DFT results

When CrPt2 (No. 71) (constrained to the NbPt2 lattice) is calculated with r2SCAN meta-GGA, the magnetic moment is 1.00 μB/atom.
When C10H6O6 (No. 15) (external pressure of 6 GPa) is calculated with r2SCAN+D3(BJ), the electron effective mass is 1.90 m_e.
When Fe6CdSi (No. 166) is calculated with DFT-LDA (remark: doubtful: it includes the strain energy of another functional's geometry), the formation energy is 0.09 eV/atom.
When KCu4S3 (No. 123) (-2% (001) biaxial strain) is calculated with HSE06 hybrid DFT, the density of states within about 0.2 eV of the Fermi level is 0.316 states/eV per atom, the energy relative to the unstrained cell is 3.765 meV/atom and the mean in-plane stress, positive in tension is -1.683 GPa.
We ran r2SCAN meta-GGA on CoPtNi2Cu4 (No. 107) and found that its formation energy is 0.03 eV/atom.
When Cd2SeTe (No. 129) is calculated with GGA-PBEsol, the density of states within about 0.2 eV of the Fermi level is 0.323 states/eV per atom.
We ran GGA-PBEsol on wurtz-stannite AgCd2GaS4 (-1.5% (001) biaxial strain) and found that its electron effective mass is 0.13 m_e.
We ran r2SCAN meta-GGA on Cs3Hg3P2 (R-3m) and found that its formation energy is -0.09 eV/atom.